compound, space group, case, theory, result
Mg2Cd3Te5, Cm, "Li substituting for Mg (site 2 of 2), 1 in 6", PET-MAD-S 1.6 (machine-learned potential), substitutional energy 0.56 eV
cadmium germanium nitride(11-20) surface, P3m1, 4.9 Å film, PW91, E_vac − E_CBM 4.95 eV